Simulation summary

LaF3 surface with (0001) orientation, reaction La(C2H5)2* + F* → La vacancy + LaF(C2H5)2(g) at a top La atom (originally bonded to 9 F), 1.33 nm² cell / ωB97M-V//r2SCAN+rVV10 (remark: not checked against measurements; a state may be metastable) / desorption energy of the volatile etch product: 6.06 eV
fluorinated bixbyite In2O3(111), with 3.4 F per nm², reaction In(CH3)2* + F* → In vacancy + InF(CH3)2(g) at a top In atom (originally bonded to 3 O and 3 F), 1.78 nm² cell / rev-vdW-DF2//r2SCAN+rVV10 (remark: not checked against measurements; a state may be metastable) / desorption energy of the volatile etch product: 2.06 eV